Calculated properties

[LDA on r2SCAN+rVV10 geometries] free-standing (111) slab of polar orthorhombic (Pca21) Hf₀.₅Zr₀.₅O₂ with 5 cation layers, polar axis c, Hf and Zr in alternate planes, with 1 × (O replaced by N on the positive face and H⁺ added on the negative face) per 45 Å² cell (remark: not checked against measurements; sensitive to the arrangement of H): difference in vacuum energy level, positively poled face minus negatively poled face = 0.51 eV
[LDA on r2SCAN+rVV10 geometries] free-standing (011) slab of polar orthorhombic (Pca21) ZrO₂ with 10 cation layers, polar axis c, bare (remark: not checked against measurements; it may have no barrier to the lower form; only metastable): difference in vacuum energy level, positively poled face minus negatively poled face = -1.75 eV